[r2SCAN+rVV10//rev-vdW-DF2] H atom transfer from adsorbed TiH(CH3)Cl2 to the Al-terminated Al3Ti(110) surface, leaving Ti(CH3)Cl2* (remark: this method puts whole depositions too far uphill; may include the slab's own magnetism): ΔEr (each adsorbed species calculated separately) = 0.31 eV
[a collision-limit estimate on r2SCAN-D4//PBE0-D3(BJ)] gas-phase reaction Ti(NMe2)(OH)3 → Ti(OH)3 + NMe2 (remark: not checked against measurements): log10 of the upper-bound first-order rate constant (s⁻¹) in the high-pressure limit at 200 °C = -13.8, log10 of the upper-bound first-order rate constant (s⁻¹) in the high-pressure limit at 300 °C = -8.1, log10 of the upper-bound first-order rate constant (s⁻¹) in the high-pressure limit at 400 °C = -4.1
[PW6B95-D3(BJ)//ωB97X-D3(BJ)] the product complex of the gas-phase reaction Ru(dmpd)2 + Si(NH2)4 → Ru(NHSi(NH2)3)(dmpd) + Hdmpd, singlet; second reactant: a molecular model of an amino group; surface modeled: silicon nitride; Hdmpd: 2,4-dimethyl-1,3-pentadiene, dmpd: 2,4-dimethylpentadienyl (remark: not checked against measurements): H(298 K) − ΣH(free reactants, 298 K) = 65.0 kJ/mol
[DFT (r2SCAN)] cobalt monosilicide (#198), free-standing (100) slab, 1.1 nm thick,, 20 atomic layers, both faces Co/Si-terminated and cut 0.87 Å above the next Co/Si layer, with 5.2 H atoms/nm² adsorbed in an ordered layer on the top face (remark: magnetic here, unlike the bulk, perhaps spuriously; functionals differ widely on its moments): density of states at the Fermi energy per conductor atom = 0.244 states/(eV atom)
[ωB97M-V//ωB97X-D3(BJ)] gaseous VCl3(SH), name: trichloro(sulfanyl)vanadium (remark: not checked against measurements; unsure, as CCSD(T) disagrees): vertical ionization energy = 9.46 eV, adiabatic ionization energy = 9.26 eV, vertical electron affinity (VEA) = 3.38 eV, EA (adiabatic) = 3.93 eV, vertical detachment energy (VDE) of the anion = 4.32 eV
[hybrid DFT (HSE06)] monoclinic ZrO2 (P21/c), Cl on O's site next to a vacancy of O, in its lowest form at each charge (remark: not checked against measurements): minimum principal component of the elastic dipole tensor, charge state +3, Fermi level at the valence band maximum (positive for expansion) = 8.2 eV, intermediate principal double-force moment of the defect (elastic dipole, positive = expansive), charge +3, Fermi level at the top of the valence band = 11.7 eV, largest elastic dipole eigenvalue at charge +3, Fermi energy at the valence-band maximum (positive if the lattice expands) = 17.6 eV
[r2SCAN+rVV10] 5-layer stack of MoS2 in AbA CaC AbA BaB AcA stacking, sites lettered from the bottom, anions in capitals: lattice constant a (taken from the isolated layer and kept fixed) = 3.171 Å
[DFT (r2SCAN)] pristine Pt(111), one impact of a neutral 14.3 eV Xe atom, incident at 45° from the normal, on a line that passes 1.63 Å from Pt at the top and 1.95 Å from Pt at the top, slab at 0 K, at the moment of the greatest force on the projectile (remark: not checked against measurements; one trajectory, not a mean): relative potential energy (reference: substrate at rest, projectile far from the surface) = 4.99 eV
[B2GP-PLYP-D3(BJ)//ωB97X-D3(BJ)] gas-phase dissociation GaMe2(OPh) → GaMe(OPh) + CH3 (remark: not checked against measurements): bond dissociation energy at 0 K = 3.18 eV
[optB88-vdW//r2SCAN+rVV10] clean (001) surface of C54-TiSi2, reaction butanal → C4H7O* + H* (by C-H scission), 1.57 nm² cell (remark: not checked against measurements; other bonds change too; the slab has a lower form): reaction energy from the separated reactants to the adsorbed products, with the surface annealed = -1.97 eV
[r2SCAN+rVV10] pyridine adsorbed on hydroxylated α-Al2O3(0001), with 15.3 bridging OH per nm², coverage 0.73 per nm², intact: shortest donor-H-to-acceptor distance in O-H···N hydrogen bonds from the surface = 1.91 Å
[DFT (r2SCAN)] amorphous multicomponent oxide with In, Ga and Zn cations in a mole ratio of 2:2:1, Ga atom (bonded to 5 O; 3.88 Å from the defect) at interstitial H (charge -1; as H on metal; nearest metals Zn at 1.8 Å, In at 1.8 Å, Ga at 2.5 Å, Ga at 3.1 Å and In at 3.2 Å) (remark: such values missed their lab check; a learned potential made the glass; usually not the lowest form at this charge): gallium-71 quadrupolar coupling C_Q = 16.0 MHz, quadrupole asymmetry parameter η = 0.64